Calculated properties

crystal; space group; case; theory; remark; surface energy σ [J/m²]
GaAl4As5; No. 82; (100)-oriented surface, 9.0 Å film; PBE+D3; doubtful: it includes the strain energy of another functional's geometry; 1.34